PBEsol+U predicts that CsK4CuO2S (P4/mmm) has an atomic volume of 28 Å³ per atom.
DFT (LDA) gives trigonal Cl2 H1 Na3 (P-3m1) (remark: doubtful: it includes the strain energy of another functional's geometry) a formation energy of -1.4 eV per atom.
optPBE-vdW gives L10 NiFe (P4/mmm) (-3% uniaxial strain along [100]) (remark: doubtful) an energy difference ΔE with respect to the unstrained lattice of 10.19 meV atom⁻¹.
DFT-PBEsol gives zinc-blende CdSe (F-43m) (+2% uniaxial strain along [110], other dimensions held) a calculated lowest direct band-gap energy E_dir of 0.374 eV. Measurements on unstrained CdSe (zincblende, F-43m) find a band gap of 1.7 eV (300 K).
DFT (LDA) gives monoclinic Sc2InAlN4 (scandium indium aluminum nitride) (Pm) (+1.5% biaxial strain in the (010) plane, other dimensions held) a calculated band-gap energy of 1.8 eV.
DFT-PBEsol predicts that tetragonal Br5 Cs2 I1 Ti1 (I4mm) (-0.5% biaxial strain in the (110) plane) has an energy difference ΔE with respect to the unstrained lattice of 0.092 meV atom⁻¹ and a mean biaxial stress (tension positive) of -0.087 GPa.
DFT-PBEsol predicts that cubic Sc6Sn2C (scandium tin carbide) (Fm-3m) has a density of states within about 0.2 eV of the Fermi energy of 1.007 states/eV per atom, a Voigt–Reuss–Hill shear modulus of 50.41 GPa, an isotropic Young's modulus in the Voigt–Reuss–Hill (VRH) scheme of 125.5 GPa, an elastic modulus C11 of 130.8 GPa, an elastic modulus C12 of 57.80 GPa and an elastic modulus C44 of 62.60 GPa.
PBEsol+DMFT gives cubic FeGa intermetallic (Pm-3m) a long-time d-shell moment in the paramagnet (maximum over sites) of 0.934 Bohr magnetons, a largest instantaneous d-shell magnetic moment of 1.938 Bohr magnetons and a quasi-particle mass in units of the bare band mass of 2.103.
DFT-PBEsol gives rhombohedral Cd5 S1 Te4 (R3m) (remark: without LO-TO splitting) a highest Γ-point phonon frequency of 265 cm⁻¹.
SevenNet-0 (machine-learned potential) predicts that cubic MgO2 (magnesium oxide) (Pa-3) has a lowest zone-centre optic mode frequency (negative when imaginary) of 169.8 cm⁻¹.
DFT-PBEsol gives stannite Cu2MnSnSe4 (I-42m) (+1% biaxial strain in the (001) plane) (remark: without LO-TO splitting) a highest Γ-point phonon frequency of 232 cm⁻¹.
DFT-PBEsol predicts that CsAlSbH (R3m) (on the lattice of RbAlSbH) has a lowest zone-centre optic mode frequency (negative when imaginary) of 73.49 cm⁻¹.
DFT-PBEsol predicts that MnAl2 (P4/mmm) has an atomic volume of 16 Å³ per atom.
DFT (r2SCAN) gives BaAu2Si2 (Fmmm) a unit-cell parameter a of 6.452 Å, a lattice parameter b of 6.455 Å, a c of 10.22 Å, a volumetric mass density of 9.164 g/cc, a mean nearest-neighbor separation of 2.728 Å and an average distance d_avg from Ba to the 16 nearest atoms of 3.441 Å.
optB88-vdW predicts that Zn3Al (C2/m) (+1% biaxial strain in the (010) plane) has a density of states within about 0.2 eV of the Fermi energy of 0.295 states/eV per atom and an average Fermi velocity of 13.62 10⁵ m/s.
DFT (r2SCAN) gives BaPdInGa (R3m) a density of states within about 0.2 eV of the Fermi energy of 0.711 states/eV per atom, an average Fermi velocity of 4.325 10⁵ m/s, an orientationally averaged unscreened plasma frequency of 4.374 eV, an intraband plasma energy for polarisation parallel to the basal plane of 4.885 eV, a bare c-axis plasma frequency ωp,c of 3.108 eV and a ρ0λ averaged over transport directions of 15.43 10⁻¹⁶ Ω m².